Sc5Ge3 (space group P63/mcm) (+0.8% uniaxial strain along [1-100]) was studied in HSE06 hybrid DFT, where its volume equals 20.2 Å³/atom. PtSe5SF2 (space group P1) (on the lattice of NiSe5SF2) was studied in HSE06 hybrid DFT, where its theoretical band gap equals 1.79 eV.